Simulation summary

## wolframite-type magnesium tungstate (P2/c, #13), +1% biaxial strain in the (001) plane
DFT-r2SCAN results
energy relative to the unstrained cell: 1.565 meV/atom
mean in-plane stress, positive in tension: 2.595 GPa

## tetragonal WO3 (P4/ncc), +1.5% uniaxial strain along [001], other dimensions held
DFT-PBEsol results
remark: doubtful: the reference from which the result counts may be unsound
energy relative to the unstrained cell: 0.220 meV/atom

## AlPd2Y (P63/mmc, #194), +2% biaxial strain in the (0001) plane
DFT-PBEsol results
remark: doubtful
energy relative to the unstrained cell: 8.985 meV/atom

## Al11InO17 (P63/mmc, #194), +2% biaxial strain in the (10-10) plane, other dimensions held
DFT-PBEsol results
energy relative to the unstrained cell: 9.534 meV/atom
mean in-plane stress, positive in tension: 6.789 GPa

## tetragonal barium tungstate, +4.5% shear strain between [001] and [110]
PET-MAD-S 1.6 (machine-learned potential) results
energy relative to the unstrained cell: 2.822 meV/atom
shear stress: 1.188 GPa

## Mo2InCsO8 (P-3m1, #164), -2.4% uniaxial strain along [11-20]
DFT-PBEsol results
energy relative to the unstrained cell: 2.153 meV/atom
uniaxial stress, positive in tension: -1.306 GPa

## SC16 GaAs (Pa-3), -1.5% uniaxial strain along [111]
DFT-r2SCAN results
energy relative to the unstrained cell: 1.752 meV/atom
uniaxial stress, positive in tension: -1.839 GPa

## ZnCaO2 (Pmmn, #59), -2.4% biaxial strain in the (001) plane
rigid-ion Morse (force field) results
energy relative to the unstrained cell: 11.45 meV/atom
mean in-plane stress, positive in tension: -6.995 GPa

## TiFe4Si3 (P4/mmm, #123), -1% biaxial strain in the (001) plane
MACE-MPA-0 (machine-learned potential) results
energy relative to the unstrained cell: 3.203 meV/atom
mean in-plane stress, positive in tension: -4.779 GPa

## AlNi4Y2Si3 (P-4m2, #115), +1.6% biaxial strain in the (001) plane
DFT-r2SCAN results
energy relative to the unstrained cell: 4.378 meV/atom
mean in-plane stress, positive in tension: 3.035 GPa

## pyrochlore yttrium zirconate, +3.6% uniaxial strain along [001]
DFT-PBEsol results
energy relative to the unstrained cell: 13.14 meV/atom
uniaxial stress, positive in tension: 9.235 GPa

## TeSe3O (P1, #1), -1.5% biaxial strain in the (001) plane
DFT-PBEsol results
energy relative to the unstrained cell: 2.094 meV/atom
mean in-plane stress, positive in tension: -0.978 GPa

## barium titanium selenide (P3m1, #156), +3% shear strain between [0001] and [11-20]
DFT-PBEsol results
energy relative to the unstrained cell: 2.099 meV/atom
shear stress: 0.858 GPa

## HgZn7Se7Te (P3m1, #156), +1% uniaxial strain along [0001]
Stillinger-Weber (force field) results
energy relative to the unstrained cell: 0.586 meV/atom
uniaxial stress, positive in tension: 0.785 GPa

## CoBaNaH6 (F-43m, #216), +2.25% shear strain between [110] and [001]
DFT-r2SCAN results
energy relative to the unstrained cell: 0.184 meV/atom
shear stress: 0.317 GPa

## HgAgKS2 (C2/m, #12), -3% biaxial strain in the (010) plane
DFT-PBEsol results
energy relative to the unstrained cell: 6.051 meV/atom
mean in-plane stress, positive in tension: -1.264 GPa